According to transition-state theory on r2SCAN+rVV10, the reaction Si-O + HF → Si-F + H-O of one molecule with one Si-O bond in amorphous phosphosilicate with a 1:8 phosphorus-to-silicon atom ratio (represented by Si32P4O74) (at one 1.63 Å bond picked for a low product, with the attacked Si bonded to 4 O, and the leaving O to 2 Si at an angle of 156° to the bond) (remark: not checked against measurements; the glass is a bond-switching model; no tunnelling or back reaction) has a log10 of the prefactor in s⁻¹ (including the zero-point term, 900 °C) of 12.9.

At the transition-state theory on ωB97M(2)//ωB97M-V level, the gas-phase reaction In(NEtMe)3 + H2S → In(NEtMe)2(SH) + HNEtMe (remark: not checked against measurements; the reactants first form a complex; the barrier from the reactants' complex may be much higher) shows a log10 of the rate per molecule in s⁻¹ under 100 Pa of the co-reactant (200 °C) of 4.6, a log10 of the rate per molecule in s⁻¹ under 100 Pa of the co-reactant (300 °C) of 4.0 and a log10 of the rate per molecule in s⁻¹ under 100 Pa of the co-reactant (400 °C) of 3.7.

According to PBEsol, polar orthorhombic (Pca21) HfO2 with Ti on 6.25% of the cation sites ((001) film at -3% biaxial strain, one quasi-random Hf30Ti2O64 cell, single domain, axis 1 the long one and 3 along the polarization as counted from fluorite) (remark: not checked against measurements) has a piezoelectric constant e33 of -0.30 C/m², a piezoelectric constant e31 of -0.77 C/m², a piezoelectric constant e32 of -1.64 C/m², a piezoelectric constant e15 of 0.01 C/m² and a piezoelectric constant e24 of 0.95 C/m².

At the B3LYP-D4/C-PCM with no outer waters level, the aqueous [CoF6]³⁻ ion (octahedral, singlet) (remark: a species may have a lower form) shows a highest harmonic wavenumber of 486 cm-1.

According to HISS, a vacancy of O next to interstitial H in wurtzite ZnO (P63mc) (net spin 0 μB at charge +3 and 1 μB at charge +2, in a metastable form at charge +3) (remark: one charge is never the lowest (negative U); the pair isn't bound at some charges) has a mass-weighted displacement ΔQ between the charge states (+3/+2) of 6.64 amu^½ Å and a largest displacement of an atom between the charge states (+3/+2) of 0.62 Å.

At the B3LYP-D4/C-PCM with no outer waters level, the aqueous species CuI(H2O)4⁺ (square pyramidal, doublet) shows a highest harmonic wavenumber of 3832 cm-1.

At the PBEsol (partly with r2SCAN force constants) + T-matrix and Boltzmann transport level, an Au substitutional in cubic diamond (C) (charge -1, 2 unpaired electrons, no free-carrier scattering) (remark: the same calculation in r2SCAN missed its lab check on dopants that give free carriers; leaves out scattering by the defect's spin or reorientation; rough, as its spin state depends on the k-points) shows a lattice thermal conductivity at 300 K (1e17 defects/cm³) of 2200 W/(m K), a lattice thermal conductivity at 300 K (1e18 defects/cm³) of 1920 W/(m K), a lattice thermal conductivity at 300 K (1e19 defects/cm³) of 1110 W/(m K), a lattice thermal conductivity at 300 K (1e20 defects/cm³) of 276 W/(m K) and a lattice thermal conductivity at 300 K (1e21 defects/cm³) of 44.0 W/(m K).

According to HSE06, Zn_Sn in free-standing monolayer SnO (remark: not checked against measurements) has a formation energy when neutral (from hcp Zn and α-Sn) of 0.05 eV.

According to r2SCAN, H at an interstitial site complexed with O at an interstitial site in zincblende GeSi (an ordered alloy, charge +1, C1 symmetry, local vibrational mode: the 3rd highest of 5 found about its light atoms) (remark: further local modes may be missing) has a harmonic wavenumber of 754 cm-1, a harmonic wavenumber (64-site cell, one k-point) of 752 cm-1, a harmonic wavenumber (D in place of the defect's H) of 723 cm-1, a harmonic wavenumber (¹⁸O in place of ¹⁶O at the defect's O) of 723 cm-1 and a harmonic wavenumber (³⁰Si in place of ²⁸Si at a Si 1.72 Å from the defect's O) of 748 cm-1.

According to PBE0-D3(BJ)/SMD//B3LYP-D4 with no outer waters, the aqueous conversion of [Ti(C2H5O2)(OH)3] (distorted trigonal bipyramidal, singlet, ligand bound by 1 alcohol O and 1 alcohol OH, protonated at coordinated alcohol O) to [Ti(C2H5O2)(OH)3(H2O)] (octahedral, singlet, ligand bound by 1 alcohol O and 1 alcohol OH, protonated at coordinated alcohol O) (balanced by liquid water; ligand, in any protonation state: ethylene glycol) (remark: not checked against measurements) has a standard Gibbs energy change at 25 °C of 20.1 kJ/mol.

According to a collision-limit estimate on CCSD(T)//PBE0-D3(BJ), the gas-phase reaction Ga(nBu)Cl2 → GaCl2 + nBu (remark: not checked against measurements) has a log10 of an upper bound on the high-pressure rate constant in s⁻¹ (200 °C) of -14.2, a log10 of an upper bound on the high-pressure rate constant in s⁻¹ (300 °C) of -8.2 and a log10 of an upper bound on the high-pressure rate constant in s⁻¹ (400 °C) of -4.0.

According to r2SCAN+rVV10, polar orthorhombic (Pca21) HfO2 with Mg on 3.12% of the cation sites and compensating vacancies on 1.56% of the O sites (clamped to the polar phase's (111) plane at 0% biaxial strain, in its own lowest orientation, one quasi-random Hf31MgO63 cell) (remark: not checked against measurements) has an energy relative to the polar Pca21 film of 0.0 meV per formula unit.

At the LDA on r2SCAN+rVV10 geometries level, a short-circuited IrO2(101)/AlN(0001)/IrO2(101) capacitor with a wurtzite film and O-terminated electrodes (8 cation planes thick, rutile IrO2 strained to fit the film, single domain) (remark: the same calculation in r2SCAN+rVV10 missed its lab check; an electrode reconstructed; an interface reacted; includes any change in the interface's bonding) shows a change in the electron barrier on polarization switching (pointing away from the electrode minus toward it) of 0.33 eV.

According to r2SCAN, vacancy-compensated Gd-doped Pca2₁ Hf0.5Zr0.5O2, Gd on 12.5% of cation sites and vacancies on 3.12% of O sites ((111) film at +2% biaxial strain, one quasi-random Hf14Zr14Gd4O62 cell, single domain, axis 1 the long one and 3 along the polarization as counted from fluorite) (remark: not checked against measurements; the polar phase is strongly distorted; functionals disagree widely) has a piezoelectric constant d33,f of a clamped film (along its normal) of 9.49 pm/V.

At the HISS level, self-trapped holes (a peroxide at charge +2) in amorphous In2O3 (on atoms within a few Å of an O site at the top of the valence band, originally bonded to In at 2.06 Å, In at 2.12 Å, In at 2.35 Å, Fermi level at the conduction band minimum, against the perfect film) (remark: a learned potential made the glass; not checked against measurements, and a related check on crystals missed; a single hole may be bound too weakly; one site in one model) shows a formation energy (charge +1) of 1.61 eV.

According to CCSD(T)//ωB97X-D3(BJ), gaseous NbFCl (name: chlorofluoroniobium) (remark: not checked against measurements) has a vertical ionization energy of 8.32 eV, an adiabatic ionization energy of 8.17 eV and a vertical electron affinity of 1.16 eV.

At the transition-state theory on rev-vdW-DF2//r2SCAN+rVV10 level, the reaction MoCl5 → MoCl4* + Cl* at a full inhibitor layer of trimethoxy(phenyl)silane (bound by SiPh(OMe)3 → SiC9H13O3* + ½ H2; 1.3 per nm²), less one molecule per cell, on bare Mo(110) (1.54 nm² cell, gas at 10 Pa) (remark: not checked against measurements; an upper limit; other bonds change too; the adsorbed precursor is ionized, so this holds only at about one per cell; with estimated vibrations) shows a log10 of the net rate per site in s⁻¹, ignoring competing reactions (250 °C) of 4.1, a log10 of the net rate per site in s⁻¹, ignoring competing reactions (400 °C) of 4.1 and a log10 of the net rate per site in s⁻¹, ignoring competing reactions (550 °C) of 4.0.

According to r2SCAN, an O atom (bonded to 2 In and 2 Zn; 2.69 Å from the defect) at an O vacancy holding two H (charge 0; as two H on metals; the missing O was bonded to 4 In; nearest metals In at 2.3 Å, In at 2.6 Å, In at 2.6 Å, In at 2.8 Å and Zn at 3.0 Å) in amorphous indium-zinc oxide (1:2 In:Zn) (remark: such values missed their lab check; a learned potential made the glass) has a quadrupole coupling C_Q of ¹⁷O of 3.55 MHz and a field-gradient asymmetry η of 0.64.

At the r2SCAN ΔSCF on r2SCAN+rVV10 geometries level, a surface Hf atom (bonded to 6 O and H, and to C of the adsorbate; 1.5 Å below the adsorbate-free surface's top heavy atom) beside intact adsorbed HfCp(NMe2)3 on clean m-HfO2(-111) (coverage 0.76 per nm²) (remark: its lab check passed, but had no case like this; its calibration, in a metal, may not carry over; less sure for a transition metal in a compound) shows a core-level Hf 4f7/2 binding energy (from the vacuum level of the adsorbate-free surface, calibrated to one measured line) of 21.58 eV.

At the LDA level, ZrO2 (monoclinic, P21/c) (stress-free) (remark: not checked against measurements) shows an energy relative to the polar Pca21 phase of -39.5 meV per formula unit.

At the ωB97X-D3(BJ) level, gaseous GaMe(OSiMe3) (name: methyl(trimethylsiloxo)gallium) shows a Ga-C distance (center to ligand) of 1.995 Å, a Ga-O distance of 1.796 Å and a C-Ga-O angle of 113 degrees.

According to LAK ΔSCF on r2SCAN geometries, an added Mg atom (bonded to 5 O at 1.91 to 2.08 Å; 3.1 Å into the amorphous HfO2 from the electrode's outer plane) at Mg on Hf's site (3.1 Å into the amorphous HfO2 from the electrode's outer plane) in a stack of amorphous HfO2 between TiN(001) electrodes with 5.2 more O per nm² (remark: atoms' shifts narrowly missed their lab check; one small model of the interface; the stack has a lower, rebuilt form; the oxide's binding energies are probably too high) has a core-level Mg 2p binding energy (from the Fermi level, calibrated to one measured line) of 49.59 eV.

According to DD-RSH-CAM, Te-site Si in α-O2Te (remark: the host's gap may be too wide) has a transition level above valence band (0/-2) of 3.56 eV and a transition level below conduction band (0/-2) of 1.37 eV.

According to r2SCAN, the H-N interstitial pair in Ta (Im-3m, No. 229) (108-site supercell, 3.74 Å apart, sharing 1 host neighbour, H beside 4 Ta, N beside 6 Ta) (remark: not checked against measurements) has a binding energy (positive if they attract) of 0.026 eV.

According to ωB97M(2)//ωB97M-V, the gas-phase reaction ZnI2 + H2O → ZnI(OH) + HI (remark: not checked against measurements; the saddle lies below the separated products; the barrier from the reactants' complex may be much higher) has an activation enthalpy at 298 K (one step, from separated reactants) of 90.0 kJ/mol.

At the r2SCAN level, an O atom (bonded to 1 Ga and 3 Zn; 3.79 Å from the defect) at interstitial H (charge +1; as a hydroxyl; nearest metals In at 2.6 Å, In at 2.6 Å, Zn at 2.8 Å, In at 2.8 Å and Zn at 3.0 Å) in InGaZnO4 (amorphous, low density, 4.75 g/cm³) (remark: not checked against measurements; a learned potential made the glass; without the cell's charged background, about 0.2 eV higher per unit of positive charge; with the core hole its sign may differ) shows an initial-state O 1s binding-energy shift (relative to its element's mean in the defect-free film) of 0.41 eV and an initial-state O 1s binding-energy shift (relative to the same atom without the defect) of 0.04 eV.

At the r2SCAN+rVV10 level, a freestanding (010)-oriented monoclinic Hf0.5Zr0.5O2 (P21/c) thin film with a thickness of 6 cation layers (Hf and Zr in alternate planes, at -3% biaxial strain, bare) (remark: not checked against measurements) shows a mean cation Bader charge in cation layer 1 (counted from the face with the higher vacuum level) of 2.60 e, a mean cation Bader charge in cation layer 2 (counted from the face with the higher vacuum level) of 2.64 e, a mean cation Bader charge in cation layer 3 (counted from the face with the higher vacuum level) of 2.65 e, a mean cation Bader charge in cation layer 4 (counted from the face with the higher vacuum level) of 2.65 e, a mean cation Bader charge in cation layer 5 (counted from the face with the higher vacuum level) of 2.64 e and a mean cation Bader charge in cation layer 6 (counted from the face with the higher vacuum level) of 2.60 e.

At the RPBE//rev-vdW-DF2 level, the fragmentation of the cyclic adsorbate C(CH2CH3)(SiH)CHCHCHCH into ethyl-Cp and SiH adspecies on the silicon-terminated (111) facet of CoSi2 (remark: the barrier may be too low, as DFT didn't follow the whole path) shows an activation barrier from the adsorbed reactant of 0.80 eV.

At the HSE06-D3(BJ)//r2SCAN+rVV10 level, the reaction O-Sn(NMe2)3* → O-Sn(NMe2)(NMeCH2)* + HNMe2 (hydrogen transfer between ligands; following O-H* + Sn(NMe2)4 → O-Sn(NMe2)3* + HNMe2; the grafted Sn is bonded to one O of the surface) on OH-terminated α-cristobalite SiO2(101), 4.9 single SiOH/nm² (1.63 nm² cell) (remark: not checked against measurements; a lower path may exist) shows an activation barrier of 2.06 eV.

At the r2SCAN+rVV10 level, the reaction GeH4(g) → GeH3* + H* (dissociative adsorption; GeH3 goes to the C atom and H to the Si atom) at an atom of a step's edge and a top atom bonded to it (bare C and bare Si) on otherwise H-covered 4H-SiC(0001) with bilayer steps (2.62 nm² cell) shows a length of the new Ge-C bond in the product of 2.02 Å and a length of the new H-Si bond in the product of 1.49 Å.

According to r2SCAN+rVV10 with HSE06 band edges, B at an interstitial site in tellurantimony (Sb2Te3) (in the growth that favours it most, with chemical potentials relative to the elements of 0 eV for B) (remark: an unsure finite-size correction; not converged with the cell's size; a lower state may be missing; not checked against measurements) has a formation energy with Fermi level at valence band top (charge -1) of 2.88 eV.

According to RPBE on rescaled rev-vdW-DF2 geometries, Cl in place of one Si atom in the top plane of the Mo/Si-terminated tetragonal MoSi2(110) surface (Cl relaxes off the site) (remark: the same calculation in rev-vdW-DF2 missed its lab check on pure metals) has a substitution energy (Cl taken from gaseous HCl minus ½ H2, Si returned to solid Si) of 0.08 eV and a segregation energy (from the like site 4.5 Å deep, negative if this site is favored) of -4.44 eV.